{"formula": "HfPo", "sg": "Fm-3m, No. 225", "xc": "OFR2", "formation enthalpy [eV per atom]": 0.3}
{"formula": "Ca2MgO3", "sg": "P-3m1, No. 164", "xc": "MACE-MPA-0 (machine-learned potential)", "formation enthalpy [eV per atom]": -2.9}
{"formula": "Nb2WAl12", "sg": "Cm", "xc": "r²SCAN", "formation enthalpy [eV per atom]": -0.2}
{"formula": "SrSiS3", "sg": "Pm-3m, No. 221", "xc": "HSE06", "formation enthalpy [eV per atom]": -0.9}
{"formula": "CoPt4Ni8", "sg": "C2/m, No. 12", "xc": "optPBE-vdW", "remark": "doubtful: it includes the strain energy of another functional's geometry", "formation enthalpy [eV per atom]": 0.0}
{"formula": "CdGaAlSe3Te", "sg": "P1, No. 1", "xc": "HSE06", "formation enthalpy [eV per atom]": -0.8}
{"formula": "Ba2Ni2Sn", "sg": "C2/c, No. 15", "xc": "r2SCAN+rVV10", "remark": "doubtful: it includes the strain energy of another functional's geometry", "formation enthalpy [eV per atom]": -0.2}
{"formula": "KYbS2", "sg": "P6_3/mmc, No. 194", "xc": "MACE-MPA-0 (machine-learned potential)", "remark": "doubtful: it relaxed to a cell whose proportions differ from the given one's by over 8%", "formation enthalpy [eV per atom]": -1.3}
{"formula": "Sc4PSeS2", "sg": "P2/m, No. 10", "xc": "LDA", "remark": "doubtful: it includes the strain energy of another functional's geometry", "formation enthalpy [eV per atom]": -2.0}
{"formula": "MoNi5", "sg": "P-62m, No. 189", "xc": "PBEsol", "formation enthalpy [eV per atom]": -0.1}
{"formula": "V2Ru", "sg": "P-3m1, No. 164", "xc": "RPA@PBEsol", "remark": "doubtful: it includes the strain energy of another functional's geometry", "formation enthalpy [eV per atom]": -0.3}
{"formula": "W2NbAl5", "sg": "I4/mmm, No. 139", "xc": "LDA", "formation enthalpy [eV per atom]": -0.1}
{"formula": "HfZr2SnTe8", "sg": "P2/m, No. 10", "xc": "r2SCAN+D3(BJ)", "formation enthalpy [eV per atom]": -0.8}
{"formula": "CsGeBiBr6", "sg": "P312, No. 149", "xc": "AM05", "remark": "doubtful: it includes the strain energy of another functional's geometry", "formation enthalpy [eV per atom]": -1.0}
{"formula": "CaMg2S3", "sg": "C2/m, No. 12", "xc": "WC", "formation enthalpy [eV per atom]": -1.8}
{"formula": "Mn3FePt4", "sg": "P4/mmm, No. 123", "xc": "r²SCAN", "remark": "not the ground state", "formation enthalpy [eV per atom]": -0.6}